Calculated properties

| formula | space group | functional | m<sub>e</sub>* [m_e] |
|---|---|---|---|
| NaCa<sub>2</sub>TaO<sub>5</sub> | Immm, orthorhombic | DFT-LDA | 1.48 |
| Sb<sub>2</sub>Ti<sub>4</sub>O<sub>11</sub> | C2/m, monoclinic | vdW-DF3-opt2 | 1.59 |
| Mg2CdZnS4 | Cm | DFT (r2SCAN) | 0.23 |
| Mg<sub>2</sub>PbGePAs<sub>3</sub> | P1, triclinic | DFT (r2SCAN) | 0.09 |